ωB97M-V//ωB97X-D3(BJ) predicts that the gas-phase dissociative ionization e⁻ + GeF(dmamp) → GeF + dmamp⁺ (rearranged) + 2 e⁻ (dmamp: 1-dimethylamino-2-methyl-2-propoxo) (remark: not checked against measurements) has a thermochemical threshold at 0 K of 9.38 eV. CCSD(T)//ωB97X-D3(BJ) predicts that the dissociative attachment process e + C2H5Cl → Cl + C2H5⁻ in the gas phase (parent molecule: chloroethane) (remark: not checked against measurements) has a thermochemical threshold at 0 K of 3.77 eV. PBE0-D3(BJ)//ωB97X-D3(BJ) predicts that the dissociative attachment process e + PtCl2(CO) → Cl + PtCl(CO)⁻ in the gas phase (remark: not checked against measurements) has a thermochemical threshold at 0 K of -0.92 eV. B2GP-PLYP-D3(BJ)//ωB97X-D3(BJ) predicts that the gas-phase ion-pair formation e⁻ + nBu → 1-C4H8⁺ + H⁻ + e⁻ (parent molecule: butyl radical) (remark: not checked against measurements) has a thermochemical threshold at 0 K of 10.22 eV. ωB97M-V//ωB97X-D3(BJ) predicts that the gas-phase dissociative ionization e⁻ + SiEt(NMe2) → Si(NMe2)⁺ + C2H5 + 2 e⁻ (remark: not checked against measurements) has a thermochemical threshold at 0 K of 9.17 eV. B2GP-PLYP-D3(BJ)//ωB97X-D3(BJ) predicts that the gas-phase dissociative ionization e⁻ + MoCpCl(CO) → MoCl(CO) + Cp⁺ + 2 e⁻ (remark: not checked against measurements) has a thermochemical threshold at 0 K of 12.29 eV. r2SCAN-D4//ωB97X-D3(BJ) gives the gas-phase ion-pair formation e⁻ + FeCpMe(CO) → FeCp(CO)⁺ + CH3⁻ + e⁻ (remark: not checked against measurements; a ground state's spin is unsure) a thermochemical threshold at 0 K of 9.41 eV. B2GP-PLYP-D3(BJ)//ωB97X-D3(BJ) predicts that the gas-phase dissociative ionization e⁻ + ZnMeEt → ZnEt⁺ + CH3 + 2 e⁻ (remark: not checked against measurements) has a thermochemical threshold at 0 K of 9.94 eV. ωB97M-V//ωB97X-D3(BJ) gives dissociative ionization of gaseous MoO(OH)2 by electron impact to give MoO(OH) + OH⁺ + 2 e⁻ (remark: not checked against measurements; a ground state's spin is unsure) a thermochemical threshold at 0 K of 17.37 eV. r2SCAN-D4//ωB97X-D3(BJ) predicts that the gas-phase dissociative ionization e⁻ + HfCp(OH)3 → HfCp(OH)2⁺ + OH + 2 e⁻ (remark: not checked against measurements) has a thermochemical threshold at 0 K of 11.19 eV. PBE0-D3(BJ)//ωB97X-D3(BJ) gives the gas-phase dissociative ionization e⁻ + MoF5(SMe) → MoF5⁺ + SMe + 2 e⁻ (remark: not checked against measurements) a thermochemical threshold at 0 K of 11.39 eV. r2SCAN-D4//ωB97X-D3(BJ) predicts that dissociative electron capture by gaseous AlH3(AsH3) to form the AlH3⁻ anion and neutral AsH3 (remark: not checked against measurements) has a thermochemical threshold at 0 K of -0.06 eV. ωB97M-V//ωB97X-D3(BJ) gives the gas-phase ion-pair formation e⁻ + Zr(SMe)4 → Zr(SMe)3⁺ (rearranged) + SMe⁻ + e⁻ (remark: not checked against measurements) a thermochemical threshold at 0 K of 8.14 eV. ωB97M-V//ωB97X-D3(BJ) predicts that the gas-phase dissociative ionization e⁻ + SiMe2(OH)2 → SiMe(OH)2 + CH3⁺ + 2 e⁻ (remark: not checked against measurements) has a thermochemical threshold at 0 K of 13.86 eV. r2SCAN-D4//ωB97X-D3(BJ) predicts that the NiF + O⁻ channel of DEA to gaseous NiOF (remark: not checked against measurements; an electronic state is unsure) has a thermochemical threshold at 0 K of 3.13 eV. B2GP-PLYP-D3(BJ)//ωB97X-D3(BJ) gives the gas-phase dissociative ionization e⁻ + YCl2(SMe) → YCl(SMe)⁺ + Cl + 2 e⁻ (remark: not checked against measurements) a thermochemical threshold at 0 K of 11.43 eV.